DFT results

Calculations on Bi on Si's site at the Frank partial of vacancy type in Si (elemental silicon) [Fd-3m] (Burgers vector 1/3⟨111⟩, line along ⟨110⟩, fault plane (111), core structure: 5/7 ring, with every atom fourfold, one defect per 15.4 Å of line) with DFT-r2SCAN yield a shortest interatomic distance from Bi in the bulk crystal (charge state +1) of 2.62 Å and a Löwdin partial charge of Bi in the bulk for the +1 charge state of 0.31 e.